1. Rh (Fm-3m), cleavage through a sheet of Pb on Rh sites in the (111) plane, 4.0 Pb per nm² or 1 per 4 primitive cells of the plane, neutral cell, cut between atomic planes 2.19 Å apart: r2SCAN meta-GGA (remark: r2SCAN probably overstates the clean faces' magnetism) tensile stress across the cleavage plane when rigidly opened by 0.25 Å 23.4 GPa, tensile stress across the cleavage plane when rigidly opened by 0.45 Å 27.2 GPa, tensile stress across the cleavage plane when rigidly opened by 0.65 Å 25.4 GPa, tensile stress across the cleavage plane when rigidly opened by 0.9 Å 20.8 GPa, tensile stress across the cleavage plane when rigidly opened by 1.4 Å 11.8 GPa, tensile stress across the cleavage plane when rigidly opened by 2.2 Å 3.93 GPa
2. cubic Cu (Fm-3m), brittle cleavage along a (100) sheet of Y solutes occupying Cu lattice sites, 3.92 Y per nm² or 1 per 4 primitive cells of the plane, neutral cell, cut between atomic planes 1.79 Å apart: r2SCAN meta-GGA tensile stress across the cleavage plane when rigidly opened by 0.25 Å 14.3 GPa, tensile stress across the cleavage plane when rigidly opened by 0.45 Å 18.5 GPa, tensile stress across the cleavage plane when rigidly opened by 0.61 Å 19.1 GPa, tensile stress across the cleavage plane when rigidly opened by 0.65 Å 19.3 GPa, tensile stress across the cleavage plane when rigidly opened by 0.9 Å 17.6 GPa, tensile stress across the cleavage plane when rigidly opened by 1.4 Å 11.4 GPa
3. Mo (Im-3m), cleavage through a sheet of Ir on Mo sites in the (100) plane, 2.52 Ir per nm² or 1 per 4 primitive cells of the plane, neutral cell, cut between atomic planes 1.58 Å apart: r2SCAN meta-GGA (remark: r2SCAN probably overstates the clean faces' magnetism) tensile stress across the cleavage plane when rigidly opened by 0.25 Å 27.0 GPa, tensile stress across the cleavage plane when rigidly opened by 0.45 Å 36.4 GPa, tensile stress across the cleavage plane when rigidly opened by 0.65 Å 39.7 GPa, tensile stress across the cleavage plane when rigidly opened by 0.9 Å 37.6 GPa, tensile stress across the cleavage plane when rigidly opened by 1.4 Å 27.3 GPa, tensile stress across the cleavage plane when rigidly opened by 2.2 Å 12.2 GPa
4. hexagonal Ru (P63/mmc), brittle cleavage along a (0001) sheet of Pb solutes occupying Ru lattice sites, 3.95 Pb per nm² or 1 per 4 primitive cells of the plane, neutral cell, cut between atomic planes 2.13 Å apart: r2SCAN meta-GGA (remark: r2SCAN probably overstates the clean faces' magnetism) tensile stress across the cleavage plane when rigidly opened by 0.25 Å 25.1 GPa, tensile stress across the cleavage plane when rigidly opened by 0.45 Å 29.2 GPa, tensile stress across the cleavage plane when rigidly opened by 0.52 Å 29.4 GPa, tensile stress across the cleavage plane when rigidly opened by 0.65 Å 28.7 GPa, tensile stress across the cleavage plane when rigidly opened by 0.9 Å 24.9 GPa, tensile stress across the cleavage plane when rigidly opened by 1.4 Å 15.2 GPa
5. CoSi2 (Fm-3m), cleavage through a sheet of Ni on Co sites in the (111) plane, fluorite-type structure, 2.05 Ni per nm² or 1 per 4 primitive cells of the plane, neutral cell, cut between atomic planes 1.53 Å apart, with Si outermost on both sides: r2SCAN meta-GGA tensile stress across the cleavage plane when rigidly opened by 0.25 Å 26.9 GPa, tensile stress across the cleavage plane when rigidly opened by 0.45 Å 30.4 GPa, tensile stress across the cleavage plane when rigidly opened by 0.65 Å 27.5 GPa, tensile stress across the cleavage plane when rigidly opened by 0.9 Å 21.7 GPa, tensile stress across the cleavage plane when rigidly opened by 1.4 Å 8.56 GPa, tensile stress across the cleavage plane when rigidly opened by 2.2 Å 1.99 GPa
6. cubic magnesium aluminum oxide (MgAl2O4) (Fd-3m), cleavage fracture on (111) planes, spinel structure, cut between atomic planes 0.58 Å apart, with Mg outermost on one side and Al on the other: r2SCAN meta-GGA tensile stress across the cleavage plane when rigidly opened by 0.15 Å 26.7 GPa, tensile stress across the cleavage plane when rigidly opened by 0.3 Å 41.0 GPa, tensile stress across the cleavage plane when rigidly opened by 0.45 Å 47.5 GPa, tensile stress across the cleavage plane when rigidly opened by 0.6 Å 49.3 GPa, tensile stress across the cleavage plane when rigidly opened by 0.8 Å 47.5 GPa, tensile stress across the cleavage plane when rigidly opened by 1.05 Å 41.8 GPa
7. RuAl (Pm-3m), cleavage on the (311) plane, cut between atomic planes 0.45 Å apart, with Ru outermost on one side and Al on the other: r2SCAN meta-GGA (remark: r2SCAN probably overstates the clean faces' magnetism) tensile stress across the cleavage plane when rigidly opened by 0.15 Å 18.2 GPa, tensile stress across the cleavage plane when rigidly opened by 0.3 Å 29.0 GPa, tensile stress across the cleavage plane when rigidly opened by 0.45 Å 34.6 GPa, tensile stress across the cleavage plane when rigidly opened by 0.6 Å 36.3 GPa, tensile stress across the cleavage plane when rigidly opened by 0.8 Å 34.9 GPa, tensile stress across the cleavage plane when rigidly opened by 1.05 Å 30.7 GPa
8. cubic aluminum nitride (AlN) (F-43m), cleavage fracture on (111) planes, cut between atomic planes 1.89 Å apart, with Al outermost on one side and N on the other: r2SCAN meta-GGA tensile stress across the cleavage plane when rigidly opened by 0.15 Å 32.5 GPa, tensile stress across the cleavage plane when rigidly opened by 0.3 Å 48.5 GPa, tensile stress across the cleavage plane when rigidly opened by 0.45 Å 54.7 GPa, tensile stress across the cleavage plane when rigidly opened by 0.6 Å 55.9 GPa, tensile stress across the cleavage plane when rigidly opened by 0.8 Å 53.3 GPa, tensile stress across the cleavage plane when rigidly opened by 1.05 Å 46.6 GPa